Computed values

Calculations on the CCCHCO adsorbate on Rh(100) with rev-vdW-DF2 yield a shortest bond from adsorbate C to surface Rh of 2.00 Å, a longest C-C bond length within the adsorbate of 1.50 Å, a C-H bond length within the adsorbate of 1.10 Å and a C-O bond length within the adsorbate of 1.23 Å.